Simulation summary

(001) C4H8K2N4NiO10 surface (P21/c, monoclinic), top layer H (out of H2ON), then HO, half a layer of O, half a layer of O, N, K, HON (out of H2ON) and C by r2SCAN+U+rVV10 → outward shift δz of outer H atoms with respect to mid-slab -0.51 Å
strontium zinc germanide SrZn2Ge2 (I4/mmm, tetragonal), (103) facet, top layer Zn, then Ge by r2SCAN meta-GGA → outward shift δz of outer Zn atoms with respect to mid-slab -0.34 Å
(10-11) ZnDyPO surface (R-3m, rhombohedral), top layer Zn, then P and O by r2SCAN meta-GGA → outward shift δz of outer Zn atoms with respect to mid-slab -0.85 Å
ZrPtSi (Pnma), (100) surface, ending in Zr over Pt by r2SCAN meta-GGA → outward shift δz of outer Zr atoms with respect to mid-slab -0.23 Å
(10-10) 4H-ZnS surface, top layer ZnS, then Zn2S2 by r2SCAN meta-GGA → outward shift δz of outer Zn atoms with respect to mid-slab -0.53 Å, outward shift δz of outer S atoms with respect to mid-slab 0.17 Å
Ba5Ru2O9(O2) (C2/c), (001) surface, ending in half a plane of O over Ba and O by r2SCAN meta-GGA → outward shift δz of outer O atoms with respect to mid-slab -0.01 Å
(010) brannerite-type V2CuO6 surface (C2/m, monoclinic), top layer V2CuO6, then V2CuO6 by r2SCAN meta-GGA → outward shift δz of outer V atoms with respect to mid-slab -0.17 Å, outward shift δz of outer Cu atoms with respect to mid-slab -0.10 Å
(001) Sn5Zn2Hg3Cu10S20 surface (C2, monoclinic), top layer half a layer of Hg, then S, Cu, S, Sn, S, Cu, S, Hg, S, Cu, S, Sn and S by r2SCAN meta-GGA → outward shift δz of outer Hg atoms with respect to mid-slab -0.95 Å
(010) MnAgPO4 surface (P-1, triclinic), top layer Ag, then O (out of AgO), Ag (out of AgO) and PO by r2SCAN+U → outward shift δz of outer Ag atoms with respect to mid-slab -0.82 Å
(001) orthorhombic Cu3Ge surface, top layer CuGe, then 2 Cu by r2SCAN meta-GGA → outward shift δz of outer Ge atoms with respect to mid-slab -0.03 Å, outward shift δz of outer Cu atoms with respect to mid-slab -0.17 Å
yttrium niobium sulfide YNb3S6 (P63/mcm, hexagonal), (0001) facet, top layer half a layer of Y, then 3 S by r2SCAN meta-GGA → outward shift δz of outer Y atoms with respect to mid-slab -0.33 Å
barium lanthanum oxide BaLaO (P4/nmm, tetragonal), (101) facet, top layer Ba, then O by r2SCAN+rVV10 → outward shift δz of outer Ba atoms with respect to mid-slab -0.12 Å
(110) VAgP2S6 surface (P2/c, monoclinic), top layer half a layer of S, then S, Ag, P, half a layer of S and S by r2SCAN+rVV10 → outward shift δz of outer S atoms with respect to mid-slab -0.08 Å
(100) Te2O5 surface (P21, monoclinic), top layer O, then O by r2SCAN meta-GGA → outward shift δz of outer O atoms with respect to mid-slab 0.22 Å
V5S4 (I4/m), (110) surface, ending in S over V by r2SCAN meta-GGA → outward shift δz of outer S atoms with respect to mid-slab 0.06 Å
Pu-In compound PuIn3 (Pm-3m, cubic), (110) facet, top layer half a layer of In, then PuIn by r2SCAN meta-GGA → outward shift δz of outer In atoms with respect to mid-slab -0.14 Å
(11-22) TiCaTeO6 surface (P312, trigonal), top layer O, then 2 O by r2SCAN meta-GGA → outward shift δz of outer O atoms with respect to mid-slab -0.12 Å
LaCo2Ge2 (I4/mmm), (103) surface, ending in Co over Ge by r2SCAN meta-GGA → outward shift δz of outer Co atoms with respect to mid-slab -0.34 Å
Y-Pt-Ga compound YPtGa (Pnma, orthorhombic), (100) facet, top layer Y, then Ga by r2SCAN meta-GGA → outward shift δz of outer Y atoms with respect to mid-slab -0.29 Å
MgGa2SnN4 (I-42m), (001) surface, ending in half a plane of Ga over 2 N by r2SCAN meta-GGA → outward shift δz of outer Ga atoms with respect to mid-slab -0.53 Å
scandium tantalum carbide Sc5TaC4 (C2/m, monoclinic), (001) facet, top layer half a layer of Sc, then Sc and C by r2SCAN meta-GGA → outward shift δz of outer Sc atoms with respect to mid-slab -0.20 Å
PrZnSbO (P4/nmm), (101) surface, ending in Sb over ZnO by r2SCAN meta-GGA → outward shift δz of outer Sb atoms with respect to mid-slab 0.22 Å
Li-Ba-Bi compound Li4Ba3Bi4 (Immm, orthorhombic), (100) facet, top layer Li4Ba3Bi4, then Li4Ba3Bi4 by r2SCAN+rVV10 → outward shift δz of outer Li atoms with respect to mid-slab 0.17 Å, outward shift δz of outer Bi atoms with respect to mid-slab 0.02 Å
(100) Sc6CP2Se3 surface (C2/m, monoclinic), top layer ScPSe, then Sc by r2SCAN meta-GGA → outward shift δz of outer P atoms with respect to mid-slab 0.07 Å, outward shift δz of outer Sc atoms with respect to mid-slab -0.16 Å, outward shift δz of outer Se atoms with respect to mid-slab 0.13 Å
barium vanadium oxide BaVO3 (Pm-3m, cubic), (110) facet, top layer half a layer of O, then BaVO by r2SCAN meta-GGA → outward shift δz of outer O atoms with respect to mid-slab -0.11 Å
(10-2) ordered Sr0.5Ca0.5O2 surface (C2, monoclinic), top layer O, then O and SrCa by r2SCAN meta-GGA → outward shift δz of outer O atoms with respect to mid-slab -0.15 Å
Rb2KBiF6 (Fm-3m), (110) surface, ending in 2 F over Rb2KBiF2 by r2SCAN meta-GGA → outward shift δz of outer F atoms with respect to mid-slab -0.57 Å
yttrium rhodium platinum silicide YRhPtSi2 (P4/nmm, tetragonal), (100) facet, top layer YRhPtSi2, then YRhPtSi2 by r2SCAN meta-GGA → outward shift δz of outer Y atoms with respect to mid-slab -0.14 Å, outward shift δz of outer Rh atoms with respect to mid-slab -0.22 Å, outward shift δz of outer Pt atoms with respect to mid-slab 0.07 Å
(111) inverse perovskite AlSc3C surface, top layer half a layer of C, then Sc3Al by r2SCAN meta-GGA → outward shift δz of outer C atoms with respect to mid-slab -0.28 Å
YPdGa (Pnma), (100) surface, ending in Y over Ga by r2SCAN meta-GGA → outward shift δz of outer Y atoms with respect to mid-slab -0.29 Å
(001) CrSbSe3 surface (Pnma, orthorhombic), top layer Se, then Sb by r2SCAN+rVV10 → outward shift δz of outer Se atoms with respect to mid-slab 0.07 Å
ZrGe (Pnma), (210) surface, ending in Ge over Zr by r2SCAN meta-GGA → outward shift δz of outer Ge atoms with respect to mid-slab 0.11 Å